Relaxed structures from a DFT study of CH2N(CH2)CH2CH2N adsorbed on Al-terminated Ni2Al3(10-11)

They can include metastable forms and reference structures, such as a clean host or a free molecule. Learned potentials proposed many of the starting structures, and made any amorphous part.

A slab (Al60C4H8N2Ni30), relaxed in rev-vdW-DF2 with the first 50 atoms held:
104
Lattice="11.7163 0 0 -5.5533 10.3166 0 0 0 25" pbc="T T F"
Al 5.361 1.13 6
Al 1.908 3.193 6
Al -1.546 5.256 6
Al 6.716 7.32 6
Al 3.262 9.383 6
Al 2.685 0.572 6.107
Al 8.154 1.882 6.054
Al -0.769 2.635 6.107
Al 4.7 3.946 6.054
Al 7.493 4.698 6.107
Al 1.246 6.009 6.054
Al 4.039 6.762 6.107
Al -2.208 8.072 6.054
Al 0.585 8.825 6.107
Al 6.055 10.136 6.054
Ni 9.837 0.777 7.418
Ni 6.383 2.841 7.418
Ni 2.929 4.904 7.418
Ni -0.524 6.967 7.418
Ni -3.978 9.031 7.418
Ni 7.162 0.221 7.528
Ni 3.708 2.284 7.528
Ni 0.254 4.348 7.528
Ni -3.2 6.411 7.528
Ni 5.063 8.474 7.528
Al 2.598 0.427 8.839
Al -0.856 2.49 8.839
Al 7.407 4.553 8.839
Al 3.953 6.617 8.839
Al 0.499 8.68 8.839
Al 5.391 1.179 8.892
Al 8.184 1.932 8.946
Al 1.937 3.243 8.892
Al 4.73 3.995 8.946
Al -1.517 5.306 8.892
Al 1.276 6.059 8.946
Al 6.746 7.369 8.892
Al -2.178 8.122 8.946
Al 3.292 9.433 8.892
Al 6.085 10.185 8.946
Ni 7.074 0.074 10.257
Ni 3.62 2.138 10.257
Ni 0.166 4.201 10.257
Ni -3.287 6.264 10.257
Ni 4.975 8.328 10.257
Ni 0.945 1.582 10.366
Ni 9.207 3.645 10.366
Ni 5.753 5.708 10.366
Ni 2.299 7.771 10.366
Ni -1.155 9.835 10.366
Al 4.671 3.865 11.639
Al -2.269 8.006 11.647
Al 6.005 10.076 11.639
Al 2.595 0.459 11.729
Al 8.095 1.795 11.652
Al -1.482 5.378 11.686
Al 1.211 5.913 11.657
Al 3.985 6.629 11.724
Al 0.522 8.723 11.708
Al 3.332 9.488 11.716
Al 5.412 1.223 11.761
Al -0.808 2.544 11.773
Al 1.984 3.274 11.769
Al 7.427 4.606 11.761
Al 6.754 7.426 11.769
Ni 9.116 3.476 13.128
Ni 9.866 0.863 13.209
Ni 6.427 2.906 13.22
Ni -0.467 7.046 13.214
Ni 2.201 7.6 13.176
Ni -1.262 9.647 13.223
Ni 0.792 1.393 13.301
Ni 2.981 4.983 13.273
Ni 5.649 5.492 13.277
Ni -3.928 9.119 13.268
Al -1.469 5.192 14.322
Al 5.437 1.069 14.448
Al 4.507 3.589 14.399
Al -2.372 7.754 14.428
Al 3.176 9.438 14.354
Al 5.831 9.809 14.389
Al 2.751 0.673 14.483
Al 8.043 1.75 14.502
Al 1.767 3.231 14.462
Al 1.132 5.824 14.482
Al 4.077 6.861 14.486
Al 6.745 7.26 14.466
Al 0.582 8.797 14.454
Al 7.531 4.62 14.647
Al -0.926 2.534 14.757
N 7.083 0.023 15.315
N 8.319 2.379 16.397
C 7.886 3.838 16.509
C 9.82 2.235 16.59
C 7.393 0.073 16.784
H 10.014 1.192 16.893
H 2.784 9.846 16.986
H 6.972 3.871 17.123
H 8.66 4.384 17.073
C 7.49 1.513 17.287
H 6.474 1.939 17.282
H 10.125 2.888 17.427
H 1.057 9.877 17.372
H 7.875 1.549 18.322

A slab (Al60C4H8N2Ni30), relaxed in rev-vdW-DF2 with the first 50 atoms held:
104
Lattice="11.7163 0 0 -5.5533 10.3166 0 0 0 25" pbc="T T F"
Al 5.361 1.13 6
Al 1.908 3.193 6
Al -1.546 5.256 6
Al 6.716 7.32 6
Al 3.262 9.383 6
Al 2.685 0.572 6.107
Al 8.154 1.882 6.054
Al -0.769 2.635 6.107
Al 4.7 3.946 6.054
Al 7.493 4.698 6.107
Al 1.246 6.009 6.054
Al 4.039 6.762 6.107
Al -2.208 8.072 6.054
Al 0.585 8.825 6.107
Al 6.055 10.136 6.054
Ni 9.837 0.777 7.418
Ni 6.383 2.841 7.418
Ni 2.929 4.904 7.418
Ni -0.524 6.967 7.418
Ni -3.978 9.031 7.418
Ni 7.162 0.221 7.528
Ni 3.708 2.284 7.528
Ni 0.254 4.348 7.528
Ni -3.2 6.411 7.528
Ni 5.063 8.474 7.528
Al 2.598 0.427 8.839
Al -0.856 2.49 8.839
Al 7.407 4.553 8.839
Al 3.953 6.617 8.839
Al 0.499 8.68 8.839
Al 5.391 1.179 8.892
Al 8.184 1.932 8.946
Al 1.937 3.243 8.892
Al 4.73 3.995 8.946
Al -1.517 5.306 8.892
Al 1.276 6.059 8.946
Al 6.746 7.369 8.892
Al -2.178 8.122 8.946
Al 3.292 9.433 8.892
Al 6.085 10.185 8.946
Ni 7.074 0.074 10.257
Ni 3.62 2.138 10.257
Ni 0.166 4.201 10.257
Ni -3.287 6.264 10.257
Ni 4.975 8.328 10.257
Ni 0.945 1.582 10.366
Ni 9.207 3.645 10.366
Ni 5.753 5.708 10.366
Ni 2.299 7.771 10.366
Ni -1.155 9.835 10.366
Al 4.661 3.861 11.625
Al 1.191 5.921 11.64
Al -2.257 7.989 11.639
Al 6.013 10.061 11.644
Al 2.623 0.46 11.718
Al 5.417 1.238 11.744
Al 8.095 1.794 11.694
Al -0.845 2.524 11.73
Al 7.419 4.556 11.708
Al 3.957 6.649 11.709
Al 0.528 8.723 11.744
Al 3.353 9.492 11.695
Al 1.971 3.281 11.773
Al -1.503 5.34 11.77
Al 6.77 7.407 11.765
Ni 0.86 1.403 13.196
Ni 2.989 4.984 13.25
Ni 5.643 5.564 13.154
Ni 2.169 7.583 13.19
Ni -1.255 9.65 13.197
Ni 9.862 0.902 13.277
Ni 6.452 2.897 13.257
Ni 9.095 3.446 13.252
Ni -0.477 7.028 13.258
Ni -3.964 9.1 13.266
Al 3.181 9.427 14.312
Al 2.697 0.564 14.447
Al 5.314 1.128 14.44
Al 4.593 3.713 14.352
Al 1.12 5.735 14.439
Al -2.375 7.802 14.413
Al 5.848 9.877 14.416
Al -0.709 2.66 14.529
Al 1.94 3.162 14.472
Al 7.5 4.76 14.459
Al -1.545 5.226 14.468
Al 4.048 6.852 14.467
Al 6.672 7.305 14.493
Al 0.554 8.759 14.591
Al 8.024 1.734 14.714
N 3.564 2.174 15.304
N 5.826 0.723 16.376
C 0.563 9.548 16.474
C 7.089 1.54 16.577
C 3.906 2.31 16.755
H 6.776 2.56 16.857
H 4.492 3.239 16.922
H 1.495 9.404 17.043
H -0.244 9.087 17.066
H 3.999 0.244 17.286
C 4.69 1.102 17.269
H 7.654 1.109 17.423
H 2.994 2.412 17.37
H 5.054 1.27 18.298

A slab (Al60C4H8N2Ni30), relaxed in rev-vdW-DF2 with the first 50 atoms held:
104
Lattice="11.7163 0 0 -5.5533 10.3166 0 0 0 25" pbc="T T F"
Al 5.361 1.13 6
Al 1.908 3.193 6
Al -1.546 5.256 6
Al 6.716 7.32 6
Al 3.262 9.383 6
Al 2.685 0.572 6.107
Al 8.154 1.882 6.054
Al -0.769 2.635 6.107
Al 4.7 3.946 6.054
Al 7.493 4.698 6.107
Al 1.246 6.009 6.054
Al 4.039 6.762 6.107
Al -2.208 8.072 6.054
Al 0.585 8.825 6.107
Al 6.055 10.136 6.054
Ni 9.837 0.777 7.418
Ni 6.383 2.841 7.418
Ni 2.929 4.904 7.418
Ni -0.524 6.967 7.418
Ni -3.978 9.031 7.418
Ni 7.162 0.221 7.528
Ni 3.708 2.284 7.528
Ni 0.254 4.348 7.528
Ni -3.2 6.411 7.528
Ni 5.063 8.474 7.528
Al 2.598 0.427 8.839
Al -0.856 2.49 8.839
Al 7.407 4.553 8.839
Al 3.953 6.617 8.839
Al 0.499 8.68 8.839
Al 5.391 1.179 8.892
Al 8.184 1.932 8.946
Al 1.937 3.243 8.892
Al 4.73 3.995 8.946
Al -1.517 5.306 8.892
Al 1.276 6.059 8.946
Al 6.746 7.369 8.892
Al -2.178 8.122 8.946
Al 3.292 9.433 8.892
Al 6.085 10.185 8.946
Ni 7.074 0.074 10.257
Ni 3.62 2.138 10.257
Ni 0.166 4.201 10.257
Ni -3.287 6.264 10.257
Ni 4.975 8.328 10.257
Ni 0.945 1.582 10.366
Ni 9.207 3.645 10.366
Ni 5.753 5.708 10.366
Ni 2.299 7.771 10.366
Ni -1.155 9.835 10.366
Al 8.092 1.804 11.646
Al 1.188 5.937 11.637
Al 6.002 10.033 11.639
Al 2.592 0.415 11.658
Al -0.86 2.522 11.684
Al 4.66 3.849 11.652
Al 7.425 4.572 11.742
Al -1.477 5.35 11.745
Al 3.968 6.646 11.715
Al -2.259 7.962 11.711
Al 0.524 8.711 11.734
Al 5.409 1.209 11.828
Al 1.967 3.289 11.752
Al 6.767 7.412 11.755
Al 3.303 9.479 11.766
Ni 0.816 1.437 13.086
Ni 9.925 0.867 13.203
Ni 9.087 3.447 13.228
Ni 2.958 4.992 13.227
Ni 5.658 5.541 13.163
Ni 2.185 7.58 13.195
Ni -1.244 9.69 13.15
Ni 6.42 2.89 13.349
Ni -0.494 7.089 13.278
Ni -3.904 9.069 13.286
Al 2.62 0.618 14.34
Al 7.999 1.516 14.405
Al -0.71 2.72 14.447
Al 1.952 3.148 14.446
Al -1.643 5.313 14.412
Al 1.053 5.735 14.399
Al 6.765 7.283 14.449
Al 3.437 9.267 14.422
Al 5.979 9.97 14.441
Al 4.558 3.809 14.456
Al 7.483 4.709 14.537
Al 4.059 6.742 14.502
Al 0.636 8.978 14.548
Al 5.143 1.234 14.619
Al -2.224 8.034 14.764
N 2.049 10.193 15.373
N -0.2 9.235 16.42
C 4.884 0.358 16.463
C -1.341 8.286 16.624
H 3.809 0.346 16.705
H -0.916 7.303 16.889
C 2.04 10.092 16.859
H 1.339 8.047 17.222
H 3.025 9.767 17.242
H 7.397 0.76 17.312
H 5.357 0.87 17.317
C 0.969 9.084 17.319
H -1.955 8.628 17.476
H 0.686 9.257 18.373
